First-principles data

Formula & Symmetry & Case & experiment & Functional & Remark & Result \\
\hline
Bi$_3$Sr$_2$Cs$_5$ & I4/mmm, tetragonal & - & - & DFT-PBEsol & - & lowest optical phonon frequency at Γ (imaginary shown as negative) 20.45 cm-1 \\
ordered GaSe$_{0.5}$S$_{0.5}$ & - & freestanding sheet & - & HSE06@PBE & doubtful & electron affinity 3.86 eV \\
wurtzite InAs & - & - & InAs (cubic, F-43m): bulk modulus = 58 GPa & r2SCAN+D3(BJ) & - & B$_0$ 59 GPa \\
CsW2O6 & Fd-3m & +2% biaxial strain in the (001) plane & - & DFT-PBEsol & doubtful & density of states N(E) averaged over approximately E$_F$ ± 0.4 eV 0.500 states/eV per atom \\
YIn2N3 & C2/c & - & - & DFT-r2SCAN & - & theoretical bandgap 1.33 eV \\
ordered W$_{0.75}$Mo$_{0.25}$Se$_2$ & - & freestanding sheet, on the lattice of W3MoS8 & - & DFT-PBEsol & - & avg. NN distance r$_{NN}$ 2.502 Å; thickness d from the bottommost to the topmost atom 3.446 Å; mean distance d$_{avg}$ of the 3 nearest atoms from the Se site 2.503 Å \\
MoTiS$_4$ & P-6m2, hexagonal & on the lattice of MoWS4 & - & PBE+D3(BJ) & doubtful & density of states N(E) averaged over approximately E$_F$ ± 0.2 eV 0.153 states/eV per atom \\
Ge2Y2Te5 & P-3m1 & -1.5% biaxial strain in the (0001) plane & - & rVV10 & without LO-TO splitting & top zone-centre optical mode 188 cm-1 \\
Ta2AuPd & Pmmm & - & - & DFT-PBE & - & ρ 16.29 g/cm3; avg. NN distance r$_{NN}$ 2.816 Å; lattice constant a 2.849 Å; unit-cell parameter b 4.190 Å; c 5.681 Å; mean distance d$_{avg}$ of the 12 nearest atoms from the Pd site 2.877 Å \\
GaScTe$_3$ & P3m1, trigonal & on the lattice of ScInTe3 & - & r2SCAN+SOC & doubtful: the gap is so narrow that the bands may be inverted & effective mass of electrons 0.45 m₀ \\
InAg3 & Fm-3m & on the lattice of InSn3 & - & DFT-PBEsol & doubtful & avg. Fermi velocity v$_F$ 10.09 10⁵ m/s \\
VEuO$_2$S & P4/mmm, tetragonal & - & - & DFT-PBEsol & - & E$_f$ -2.23 eV per atom \\